DFT-r2SCAN run on In1 Pd2 Sb1 Zr2 [I-42d], 600 K finished: cutoff frequency for 50% of the phonon heat transport = 58 cm⁻¹, cutoff frequency for 90% of the phonon heat transport = 140 cm⁻¹
DFT-r2SCAN run on double perovskite Ca2InTaO6, 600 K finished: cutoff frequency for 50% of the phonon heat transport = 62 cm⁻¹, cutoff frequency for 90% of the phonon heat transport = 255 cm⁻¹
r2SCAN+rVV10 run on chromium germanium telluride [R-3], 600 K finished: cutoff frequency for 50% of the phonon heat transport = 38 cm⁻¹, cutoff frequency for 90% of the phonon heat transport = 68 cm⁻¹
DFT-r2SCAN run on Cs1 Dy1 Mo2 O8 [P2/c], 600 K finished: cutoff frequency for 50% of the phonon heat transport = 86 cm⁻¹, cutoff frequency for 90% of the phonon heat transport = 805 cm⁻¹
DFT-r2SCAN run on Ba1 Ga2 Mg2 N4 [Cm], 300 K finished: cutoff frequency for 50% of the phonon heat transport = 59 cm⁻¹, cutoff frequency for 90% of the phonon heat transport = 228 cm⁻¹
r2SCAN+rVV10 run on Ca4As2Te [Fd-3m], at 300 K finished: cutoff frequency for 50% of the phonon heat transport = 38 cm⁻¹, cutoff frequency for 90% of the phonon heat transport = 105 cm⁻¹
DFT-r2SCAN run on Mn1 Rh2 S4 [Fd-3m], 600 K finished: cutoff frequency for 50% of the phonon heat transport = 61 cm⁻¹, cutoff frequency for 90% of the phonon heat transport = 120 cm⁻¹
DFT-r2SCAN run on K4 O4 Pb1 [P-1], 300 K finished: cutoff frequency for 50% of the phonon heat transport = 33 cm⁻¹, cutoff frequency for 90% of the phonon heat transport = 116 cm⁻¹